Computed values

crystal	space group	case	theory	remark	E_form [eV]
SrS2	C2/c	neutral S interstitial, 24-atom cell, Sr-rich	r2SCAN+D3(BJ)-ATM	-	3.66
NbPtGe	P-6m2	neutral Pt-on-Ge antisite, 36-atom cell, from the pure elements	rev-vdW-DF2	doubtful: it includes the strain energy of another functional's geometry	-0.99